Simulation summary

YScIrAg [F4̄3m]
functional: DFT (r2SCAN)
interband part of Im ε(ω) at a photon energy of 0.5 eV: 42
interband part of Im ε(ω) at a photon energy of 0.75 eV: 49
interband part of Im ε(ω) at a photon energy of 1 eV: 25
interband part of Im ε(ω) at a photon energy of 1.25 eV: 12
interband part of Im ε(ω) at a photon energy of 1.5 eV: 9.5
interband part of Im ε(ω) at a photon energy of 2 eV: 12